Computed values

1. gas-phase dissociative ionization e⁻ + iPrOH → CH3CHOH + CH3⁺ + 2 e⁻, parent molecule: isopropanol: CCSD(T)//ωB97X-D3(BJ) thermodynamic energy threshold E_thr at 0 K 13.48 eV
2. Al5Ni2Zr (space group I4/mmm), at the r2SCAN equilibrium geometry: r2SCAN + SOC + Boltzmann transport with a constant mean free path (remark: the same calculation in r2SCAN missed its lab check; so anisotropic that a polycrystal's value can lie far from the mean) 295 K Hall concentration (unsigned, from the mean Hall coefficient) 2.48 ×10²² cm⁻³, Hall-effect mobility at 295 K per nm of carrier mean free path 1.50 cm²/Vs
3. gas-phase DEA reaction BH3(CO) + e⁻ → BH2(CO)⁻ + H: B2GP-PLYP-D3(BJ)//ωB97X-D3(BJ) (remark: not checked against measurements) thermodynamic energy threshold E_thr at 0 K 2.15 eV
4. organosilicate glass (SiCOH) with CH3/Si = 2/3 (Si27C18O45H54 model), reaction Si-O + H2 → Si-H + H-O of one molecule with one Si-O bond, site selected as typical, Si–O distance 1.64 Å, first shell of 3 O and 1 C for the attacked Si and 2 Si for the leaving O, Si–O–Si = 138°: r2SCAN+rVV10 (remark: not checked against measurements; the glass is a bond-switching model) insertion energy of the intact molecule from the gas phase to a site beside the bond in the empty glass -0.06 eV
5. Si adatom on Ru(0001): transition-state theory on RPBE with r2SCAN+rVV10's prefactor (remark: the same calculation in r2SCAN+rVV10 missed its lab check on barriers) jump rate per path along the easiest diffusion direction at 25 °C 1.7e+07 s⁻¹, jump rate per path along the easiest diffusion direction at 100 °C 2.2e+08 s⁻¹, jump rate per path along the easiest diffusion direction at 250 °C 4.1e+09 s⁻¹, jump rate per path along the easiest diffusion direction at 400 °C 2e+10 s⁻¹
6. 4H-SiC (space group P63mc), W on Si's site, 4H polytype, charge +2, on the Si site with 4 C at 1.88 to 1.89 Å, atom: Si with 4 C at 1.87 to 1.93 Å, 3.2 Å from the defect: PBEsol ΔSCF on r2SCAN geometries (remark: such values missed their lab check; the frozen core may make Si's shifts 10 to 20% too large) Si 2p binding energy shift with respect to the corresponding site in the pristine bulk 0.89 eV, ΔEB(Si 2p) relative to the perfect-crystal Si site average 0.91 eV
7. Ru(0001)/a-HfO2/Ru(0001), model's only Hf atom bonded to five O in the amorphous HfO2 in a stack: PBEsol on r2SCAN geometries (remark: atoms' shifts narrowly missed their lab check; one small model of the interface; the stack has a lower, rebuilt form; the shift's zero is unsure by a few tenths of an eV; the frozen core made Hf's shifts 21% too large in test molecules) initial-state Hf 4f binding-energy shift (relative to the mean line 3 to 5.5 Å from the metal in the amorphous HfO2) -0.09 eV
8. Pca2_1 HfO2:Sn with 3.12% Sn on the cation sublattice and 3.12% uncompensated O vacancies on the O sublattice, zero stress, single Hf31SnO62 SQS, homogeneous polarization switching via Pbcm, O ions crossing the cation planes: r2SCAN+rVV10 (remark: not checked against measurements) switching barrier Eb 170.8 meV per formula unit, reaction energy of polarization switching, E_final − E_initial, without dopant rearrangement 37.6 meV per formula unit, Ps along c (ΔP/2) 69.5 μC/cm2
9. lone platinum atom on a free-standing one-layer 1T-HfSe2 membrane with two Se vacancies, one in each face and as near each other as possible, as-landed position, N_sheet = 46 with PBC: r2SCAN+rVV10 ε_HOMO relative to E_vac on the atom's side -4.87 eV, E_LUMO vs. vacuum level on the side with the atom -4.75 eV
10. IrCl(CO) on the (111) surface of iridium precovered with 3.9 CO species per nm², slab area 1.03 × 10⁻¹⁴ cm² per cell: rev-vdW-DF2 q_Bader(ads) -0.25 e, work function change upon adsorption, ΔΦ 0.19 eV, maximum harmonic vibrational wavenumber of the adsorbate 1779 cm⁻¹
11. monoclinic HfO2(010) between W(110) electrodes, model's 6 W atoms bonded to ten W and one Hf in the electrode in a stack: PBEsol on r2SCAN geometries (remark: atoms' shifts narrowly missed their lab check; one small model of the interface) mean W 4f XPS binding-energy shift (initial-state approximation, referenced to the mean line position inside the electrode) -0.25 eV, min. initial-state W 4f BE shift vs. the mean BE inside the electrode -0.48 eV, max. initial-state W 4f BE shift vs. the mean BE inside the electrode -0.10 eV
12. gas-phase reaction SiHBr3 → SiHBr2 + Br: r2SCAN+rVV10//PBE0-D3(BJ) (remark: not checked against measurements) reaction enthalpy at 298 K 368.8 kJ/mol
13. amorphous Si3N4 with surface densities of 4.3 NH2 and 4.3 NH per nm², imidazole adsorbed, in-plane cell area 1.16 nm², pressure of the gas 10 Pa: transition-state theory on rev-vdW-DF2//r2SCAN+rVV10 (remark: not checked against measurements; one patch of a glass that a learned potential made; the slab has a lower form) common logarithm of the fraction of sites occupied by the intact molecule at equilibrium at 250 °C, disregarding reactions -5.1
14. gas-phase dissociative ionization e⁻ + Te(iPr)2 → Te(iPr)⁺ + iPr + 2 e⁻: CCSD(T)//ωB97X-D3(BJ) (remark: not checked against measurements) thermodynamic energy threshold E_thr at 0 K 10.19 eV
15. a-In–Ga–Zn–O with cation ratio In:Ga:Zn = 2:1:3, O atom (bonded to 1 In, 1 Ga and 2 Zn; 2.72 Å from the defect) at interstitial H (charge -1; as a hydroxyl; nearest metals Zn at 2.4 Å, Zn at 2.5 Å, In at 2.6 Å, In at 2.6 Å and In at 2.7 Å): DFT-r2SCAN (remark: such values missed their lab check; a learned potential made the glass; metals trap two of the electrons, and in HSE06 such forms are almost never as stable as charge +1; includes a lasting rearrangement of the glass) ¹⁷O NMR quadrupolar coupling parameter C_Q 3.66 MHz, EFG tensor asymmetry 0.81
16. wurtzite ZnO (space group P63mc), substitutional Ag impurity at the Zn site, charge +1, spin 1, about Cs symmetry, nucleus: Zn with 4 O at 1.95 to 2.02 Å, 3.42 Å from the atom with the most spin, mean of 3 alike: PBEsol on HSE06 geometries (remark: the isotropic part lacks core polarization) a_iso(⁶⁷Zn) -3.55 MHz, b(⁶⁷Zn) (hyperfine convention A∥ = a + 2b) -0.57 MHz
17. low-density amorphous structure of InGaZnO4 at 5.24 grams per cubic centimetre, O atom (bonded to 1 In, 1 Ga and 1 Zn; 2.92 Å from the defect) at an O vacancy holding one H (charge -1; as H on metal; the missing O was bonded to 1 In, 1 Ga and 1 Zn; nearest metals Ga at 1.7 Å, Zn at 1.9 Å, Zn at 2.9 Å, In at 3.2 Å and In at 3.6 Å): LAK on r2SCAN geometries (remark: such values missed their lab check; a learned potential made the glass; it may ionize in a larger cell; metals trap two of the electrons, and in HSE06 such forms are almost never as stable as charge +1) ¹⁷O NMR quadrupolar coupling parameter C_Q 4.23 MHz
18. free pair of neutral antimony and barium atoms, zero of energy at infinitely separated atoms, lowest electronic state obtained: scalar-relativistic MP2 (remark: not checked against measurements) interatomic potential at 0.45 Å 5095.5 eV, interatomic potential at 0.5 Å 3750.0 eV, interatomic potential at 0.6 Å 2076.0 eV, interatomic potential at 0.7 Å 1244.1 eV, interatomic potential at 0.8 Å 793.8 eV, interatomic potential at 0.9 Å 509.2 eV
19. the gas-phase reaction Al(CH3CH(CH3)O)(CH3)2 + Si(OCH3)(OSiH3)3 → Al(OSi(OSiH3)3)(CH3CH(CH3)O)(CH3) + C2H6, second reactant: a molecular model of a methoxy group; surface modeled: silica: PBE0-D3(BJ)//ωB97X-D3(BJ) (remark: not checked against measurements; the new group bends back onto the metal, which a surface may not allow) enthalpy of reaction at 298 K -219.7 kJ/mol
20. amorphous In-Ga-Zn oxide (In:Ga:Zn = 1:2:1), O atom (bonded to 2 In and 1 Ga at 1.83 to 2.13 Å), defect-free, quenched sample 2: r2SCAN with semicore states (remark: such values missed their lab check; a learned potential made the glass) ¹⁷O NMR quadrupolar coupling parameter C_Q 5.11 MHz
21. Ti2N (space group P42/mnm), Si at an interstitial site: PBEsol on r2SCAN geometries (remark: not checked against measurements; a lower, disordered structure isn't counted; it pushes an atom of N off its site) E_sol(Si) vs. bulk Si 2.94 eV
22. a-In–Ga–Zn–O with cation ratio In:Ga:Zn = 1:4:1, O atom (neighbours Ga at 1.82 Å (which has 3 O), Zn at 1.94 Å (4 O), In at 2.14 Å (6 O); 2.84 Å from the defect) at an O vacancy (charge +1; the missing O was bonded to 3 Ga; nearest metals Ga at 1.7 Å, Ga at 2.0 Å, Ga at 2.1 Å, Ga at 2.8 Å and Ga at 3.4 Å): LAK on r2SCAN geometries (remark: not checked against measurements; a learned potential made the glass; this form is never the stable one in HSE06) ¹⁷O isotropic hfcc -55.0 MHz, ¹⁷O hyperfine coupling Axx (smallest-magnitude principal value) -44.3 MHz, intermediate-magnitude ¹⁷O A-tensor principal component -45.0 MHz, principal value of A(¹⁷O) with the largest magnitude -75.9 MHz
23. a-In–Ga–Zn–O with cation ratio In:Ga:Zn = 2:1:2, O atom (bonded to 2 In, 1 Ga and 1 Zn; 2.53 Å from the defect) at an O vacancy (charge 0; the missing O was bonded to 2 In, 1 Ga and 1 Zn; nearest metals Zn at 1.5 Å, In at 1.9 Å, Ga at 2.5 Å, In at 2.6 Å and Zn at 3.1 Å): DFT-r2SCAN (remark: not checked against measurements; a learned potential made the glass; with the core hole its sign may differ) O 1s binding energy shift without final-state effects, relative to the O average in the defect-free film -0.03 eV, O 1s binding energy shift without final-state effects, relative to the same atom in the absence of the defect 0.29 eV
24. CdF2(111) surface, reaction Cd(CH3)* + F* + CH4(g) → Cd(CH3)2* + HF(g) at a top Cd atom (originally bonded to 7 F), periodic surface cell, 1.50 nm² in area: ωB97M-V//r2SCAN+rVV10 (remark: not checked against measurements; a state may be metastable) ligand-uptake reaction energy 2.97 eV